{"formula": "Ca2Rh", "sg": "I4/mcm", "xc": "HSE", "calculated electronic band gap [eV]": 0.00}
{"formula": "tetragonal Al2BaS4", "sg": "P4/nbm", "case": "(100) surface, film thickness 3.8 Å", "xc": "r²SCAN", "E_surf [J/m^2]": 0.30}
{"formula": "Y4Rh3Pd", "sg": "P4/mmm", "case": "neutral Rh vacancy (site 2 of 3), 32-atom cell", "xc": "r2SCAN+SOC", "electronic density of states near the Fermi level (within about 0.4 eV) [states/eV per atom]": 0.522}
{"formula": "orthorhombic BiSrLi", "sg": "Pnma", "case": "point defect V_Bi⁰, 24 atoms per supercell", "xc": "r²SCAN", "calculated maximum gap around the Fermi energy [eV]": 0.338, "calculated electronic gap between occupied and empty levels [eV]": 0.000}
{"formula": "orthorhombic ordered SnS0.5Te0.5", "sg": "Pmc21", "case": "point defect Sb_Te, 1 in every 8 substituted", "xc": "GGA-PBEsol", "remark": "doubtful: it relaxed to a cell whose proportions differ from the given one's by over 8%", "energy of substitution [eV]": 1.01}
{"formula": "monoclinic Ti3LaO7", "sg": "P21/m", "case": "point defect Cl_O (site 5 of 7), 1 in every 28 substituted", "xc": "GGA-PBEsol", "energy of substitution [eV]": 3.99}
{"formula": "trigonal Zn7MgS7Se", "sg": "P3m1", "case": "point defect V_Zn⁰ (site 2 of 7), 48 atoms per supercell", "xc": "PBEsol+D3(BJ)", "remark": "doubtful: the moment doesn't fit the electron count, so bands are partly filled on this k-mesh", "total spin moment per cell [Bohr magnetons]": 0.701, "maximum atom-resolved spin moment [Bohr magnetons]": 0.157}
{"formula": "trigonal RhLiSe2", "sg": "P-3m1", "xc": "N12", "remark": "doubtful", "static dielectric constant ε0": 24.7}